First-principles data

crystal; system; theory; remark; shortest interfacial O-Si bond, adsorbate O to substrate Si [Å]
acetic acid adsorbed on bare CoSi2(111), ending in a Si-Co-Si trilayer; intact molecule, surface coverage 0.91 nm^-2; rev-vdW-DF2; at best metastable, as a reacted form is lower in r2SCAN+rVV10; 1.84